Simulation summary

| formula | case | functional | remark | result |
|---|---|---|---|---|
| thermal ALD, NiCp(NO)/O3, Ni on Ni(111) | doses: 10 Pa for 2 s then 100 Pa for 10 s, with 5 s purges | a mean-field microkinetic model on optB88-vdW//rev-vdW-DF2 (worse than guessing on published processes) | this model missed its lab check; the growth of metal is probably false, as such processes give oxides; the model has no sink for the precursor's carbon, so any that stays limits growth; saturation is unsure, as dense layers rebuild the surface; no growth of Ni, with solid NiO favoured; that may be false, as this functional puts deposition too far uphill | net areal density of Ni atoms added per cycle at 100 °C 0.00 atoms/nm² |
| thermal ALD of NiSi on Ni/Si-terminated NiSi(111) from Ni(CH2CHCH2)2, then SiH2I2 | doses: 10 Pa for 2 s then 100 Pa for 10 s, with 5 s purges | a mean-field microkinetic model on r2SCAN+rVV10//rev-vdW-DF2 (worse than guessing on published processes) | this model missed its lab check; growth from the precursor alone may be false; the model has no sink for the precursor's carbon, so any that stays limits growth; some by-products' volatility is assumed; self-limited growth, with solid C favoured; the amount may depend on the film's assumed reach | net areal density of Ni atoms added per cycle at 300 °C 2.9 atoms/nm²; net areal density of Si atoms added per cycle at 300 °C 2.6 atoms/nm² |